Simulation summary

Cu<sub>4</sub>Si<sub>2</sub>TeSe<sub>5</sub> in #1 was studied in hybrid DFT (HSE06), where its ΔH<sub>mix</sub> relative to Cu<sub>2</sub>SiSe<sub>3</sub> (Cc) and Cu<sub>2</sub>SiTe<sub>3</sub> (Cc) equals 16.75 meV per atom.